With rigid-ion Morse (force field), we obtain for rock-salt ZnO [Fm-3m] (+0.5% biaxial strain in the (001) plane) a lowest zone-centre optic mode frequency (negative when imaginary) of 311.9 cm-1.

With Tersoff (force field), we obtain for Ge₉Si [I4̄m2] (under +2.25% shear between [100] and [001]) a lowest zone-centre optic mode frequency (negative when imaginary) of 81.28 cm-1.

Calculations on Al₂GaNP₂ [P3m1] (P = 1.5 GPa) with PBE yield a lowest zone-centre optic mode frequency (negative when imaginary) of 84.87 cm-1.

Calculations on a sheet of In₂SeS with PBEsol yield a lowest zone-centre optic mode frequency (negative when imaginary) of 39.54 cm-1.